1. Ru₁₆Bi₇SbO₄₈ (#162): DFT-r2SCAN density 7.36 g cm⁻³, E_hull (compound itself excluded from the hull) 59 meV/atom, cohesion energy 4.71 eV atom⁻¹
2. InSc₃O (#221): r2SCAN+rVV10 density 5.11 g cm⁻³, E_hull (compound itself excluded from the hull) -33 meV/atom, cohesion energy 5.26 eV atom⁻¹, electronic DOS g(E_F) 0.63 per eV per atom
3. Be₂SrN₂(0 0 1) (#140): DFT-r2SCAN (remark: may be polar) surface energy γ 1.88 J m-2
4. monoclinic Al₁₃Co₄ (#12), B interstitial defect: DFT-r2SCAN binding energy of a single interstitial B atom -1.55 eV, ΔV on adding one B atom 2.1 Å³, ΔM_tot of the cell on adding one B atom 0.00 μB
5. Zn₈MgCa₇O₁₆(0 1 0) (#8): DFT-r2SCAN (remark: perhaps lowered by a distortion) surface energy γ 1.45 J m-2
6. CuAgS (#63): DFT-r2SCAN E_form -0.18 eV atom⁻¹
7. AlAgTe₂ (#122): the study of doping limits (r2SCAN+rVV10, against HSE06's band edges) p-type dopability limit above the valence band edge -0.20 eV, E_C − E_F at the n-type doping limit 1.095 eV
8. pyrochlore Cd₂Sb₂O₇(1 1 1): DFT-r2SCAN (remark: may be polar) surface energy γ 1.60 J m-2
9. Cd₄MgTe₅ (#119): DFT-HSE06 calculated smallest direct band-gap energy E_g,dir 1.86 eV, bandgap calculated with spin–orbit coupling (SOC) 1.56 eV
10. Sn₂Pt₃Sb₄ (#6): DFT-r2SCAN E_form -0.50 eV atom⁻¹
11. MnPt2 (I41/amd): DFT-r2SCAN density 16.51 g cm⁻³, E_hull (compound itself excluded from the hull) 1 meV/atom, cohesion energy 5.46 eV atom⁻¹, electronic DOS g(E_F) 0.35 per eV per atom
12. NiCl₂O₈ (#148): r2SCAN+U+rVV10 E_form -0.22 eV atom⁻¹
13. B1 SrO: the study of doping limits (r2SCAN, against HSE06's band edges) E_C − E_F at the n-type doping limit -0.354 eV, p-type dopability limit above the valence band edge 0.19 eV
14. Y32Si45 (Cmm2), no spin: DFT-r2SCAN density 4.35 g cm⁻³, cohesion energy 5.21 eV atom⁻¹, electronic DOS g(E_F) 0.338 per eV per atom
15. NiLaC₂ (#38): DFT-r2SCAN specific surface energy of the easiest face in its most favourable termination 1.07 J m-2, work function of the most stable termination of the lowest-energy surface 3.24 eV
16. Sn₂AgSe₃(2 0 1̄) (#12): r2SCAN+rVV10 surface energy γ 0.47 J m-2
17. Sn₂Mg₂AsP₃ (#5), Ni on the Sn site: the study of a defect (r2SCAN+rVV10, against HSE06's band edges) formation energy of the defect with the Fermi level at mid-gap, under growth conditions that favour it 2.71 eV, defect formation energy at mid-gap on the lowest-energy site under the most favorable growth conditions 2.71 eV
18. SmMnSbO (P4/nmm): DFT-r2SCAN (remark: 4f moments left out) largest atomic magnetic moment 4.01 μB, μ_0M_s 0.00 T, energetic preference for ferromagnetism over the lowest-lying alternative ordering -348 meV per magnetic atom
19. NbAlB4 (P6/mmm): r2SCAN+rVV10 G-modulus 189 GPa, Young's modulus 447 GPa
20. Bi₂Pd₃Sr (#12): DFT-r2SCAN density 10.01 g cm⁻³, E_hull (compound itself excluded from the hull) 6 meV/atom, cohesion energy 3.66 eV atom⁻¹, electronic DOS g(E_F) 0.45 per eV per atom
21. cubic SrZrO3 (Pm-3m), (100) surface: r2SCAN+rVV10 (remark: about 1.3 eV more on a face of like energy; the crystal distorts in a learned potential) E_vac − E_CBM (semilocal DFT) 1.00 eV, semilocal IP 4.91 eV
22. HfSi2O6 (C2/c), (110) surface: DFT-r2SCAN surface energy γ 1.50 J m-2
23. Mg3ZnN (Pm-3m), (100) surface: DFT-r2SCAN (remark: on the Mg2N side of (100), N next to Mg, H to N) r2SCAN final-state (FS) energy of NH₃ split into neighbouring adsorbates -1.19 eV
24. Ti2AsTe2 (R-3m), compare: mixture: RPBE volume calculated with the RPBE functional 29.78 Å^3/atom, RPBE enthalpy of formation ΔH_f at 0 K -0.772 eV atom⁻¹